When Li3NbS2Se2 in Cc (Cc order with 53% unlike pairs) is calculated with r2SCAN meta-GGA, the enthalpy of formation is -1.26 eV per atom. We ran PET-OMat-S (machine-learned potential) on S$_2$Se$_2$Te$_2$Zr$_3$ in P3m1 (P3m1 order with 18% unlike pairs) (remark: doubtful: it includes the strain energy of another functional's geometry) and found that its enthalpy of formation is -1.11 eV per atom. When O$_4$Pb$_2$Sn in Pmc2$_1$ is calculated with MACE-MPA-0 (machine-learned potential), the enthalpy of formation is -1.25 eV per atom. When La2Ni3 in P-3m1 is calculated with HSE06 hybrid DFT, the enthalpy of formation is -0.20 eV per atom. When Cd$_4$Co in Ibam is calculated with DFT (PBEsol), the enthalpy of formation is 0.16 eV per atom. When antimony(III) sulfide in R$\bar{3}$c is calculated with DFT (PBEsol) (remark: doubtful: it relaxed to a cell whose proportions differ from the given one's by over 8%), the enthalpy of formation is -0.22 eV per atom. Experimentally, Sb2S3 (amorphous) has a formation enthalpy of -147 kJ/mol (298 K). We ran HSE06+D3(BJ) on ClISr in C2/m (remark: doubtful: it includes the strain energy of another functional's geometry) and found that its enthalpy of formation is -2.50 eV per atom. When Cd2SiO4 in Pbam is calculated with r2SCAN+rVV10 (remark: doubtful: it includes the strain energy of another functional's geometry), the enthalpy of formation is -1.95 eV per atom. When Sn2ZrSeTe5 in P3m1 is calculated with r2SCAN+D3(BJ), the enthalpy of formation is -0.48 eV per atom. We ran DFT (PBEsol) on CaGeHg in P4/nmm and found that its enthalpy of formation is -0.45 eV per atom. We ran WC on Cu$_2$Ga$_4$VZr in P4mm (remark: doubtful: it includes the strain energy of another functional's geometry) and found that its enthalpy of formation is -0.24 eV per atom. When Au$_3$BiTe$_4$ in C2/m is calculated with r2SCAN meta-GGA, the enthalpy of formation is -0.10 eV per atom. We ran DFT-LDA on N$_2$WZn in P6$_3$/mmc (remark: doubtful: it includes the strain energy of another functional's geometry) and found that its enthalpy of formation is -0.61 eV per atom. We ran r2SCAN+D3(BJ) on SeO2 in P21 and found that its enthalpy of formation is -0.72 eV per atom. Experimentally, SeO2 (tetragonal, P42/mbc) has a formation enthalpy of -225.4 kJ/mol (298.15 K). We ran HSE06 hybrid DFT on AgSiY in P6$_3$/mmc and found that its enthalpy of formation is -0.61 eV per atom. We ran r2SCAN meta-GGA on PbTe$_2$Zn in I$\bar{4}$2d and found that its enthalpy of formation is -0.38 eV per atom. When Ce$_2$OSn in P4/nmm is calculated with DFT (PBEsol), the enthalpy of formation is -1.73 eV per atom. When Ag$_2$F$_5$OP in Imm2 is calculated with SOGGA, the enthalpy of formation is -1.71 eV per atom. We ran DFT (PBEsol) on IrLiMnO$_6$ in P$\bar{3}$1m and found that its enthalpy of formation is -1.15 eV per atom. When CoLaSn$_6$ in P4/mmm is calculated with DFT-LDA (remark: doubtful: it includes the strain energy of another functional's geometry), the enthalpy of formation is -0.16 eV per atom. When CuInSb in I4mm is calculated with RPA@r2SCAN, the enthalpy of formation is 0.14 eV per atom. When Cu$_2$Ga$_2$SeTe$_3$ in Cm is calculated with r2SCAN meta-GGA, the enthalpy of formation is -0.37 eV per atom. We ran r2SCAN meta-GGA on C$_2$SeSnV$_4$ in P$\bar{6}$m2 and found that its enthalpy of formation is -0.54 eV per atom. We ran r2SCAN meta-GGA on GaIr$_4$Sc$_5$ in P4/mmm and found that its enthalpy of formation is -1.06 eV per atom. When As$_3$PY$_4$ in Pm$\bar{3}$m is calculated with DFT (PBEsol), the enthalpy of formation is -1.61 eV per atom. We ran HSE06 hybrid DFT on C$_2$CrN$_2$Nb$_3$ in P3m1 and found that its enthalpy of formation is -0.46 eV per atom. When HgMgTe$_4$Zn$_2$ in I$\bar{4}$ is calculated with r2SCAN meta-GGA, the enthalpy of formation is -0.59 eV per atom. We ran r2SCAN+rVV10 on SnTe$_6$VZr in Cm and found that its enthalpy of formation is -0.52 eV per atom. When Co$_6$NbV in P$\bar{6}$m2 is calculated with WC (remark: doubtful: it includes the strain energy of another functional's geometry), the enthalpy of formation is -0.19 eV per atom. We ran PET-OMat-S (machine-learned potential) on CaSnS2 in P4/mmm and found that its enthalpy of formation is -1.28 eV per atom. When Co$_4$FeV$_3$ in I4/mmm is calculated with DFT (PBEsol), the enthalpy of formation is -0.17 eV per atom. We ran SCAN+rVV10 on InPSn in I4mm and found that its enthalpy of formation is 0.21 eV per atom.